First-principles data

| Crystal | Symmetry | System | Theory | Remark | Isotropic part of the ²⁹Si hyperfine tensor [MHz] | ²⁹Si dipolar hyperfine coupling T (A∥ = a_iso + 2T) [MHz] |
|---|---|---|---|---|---|---|
| 4H-SiC | P63mc | Be on C's site, 4H polytype, charge -1, spin 1/2, on the quasi-cubic site of C, about Cs symmetry, nucleus: Si with 3 C at 1.90 to 1.91 Å and 1 Be at 1.97 Å, 1.97 Å from the atom with the most spin, mean of 2 alike | r²SCAN on HSE06 geometries | the isotropic part lacks core polarization | 27.5 | 0.94 |
| Si | - | vanadium at an interstitial site neighboring a substitutional gold atom, charge +1, spin 1/2, about C2v symmetry, nucleus: Si with 4 Si at 2.36 to 2.37 Å, 4.73 Å from the atom with the most spin, mean of 2 alike | PBEsol on HSE06 geometries | the ground state is unsure; may be spin-contaminated; the isotropic part lacks core polarization | 13.9 | 2.03 |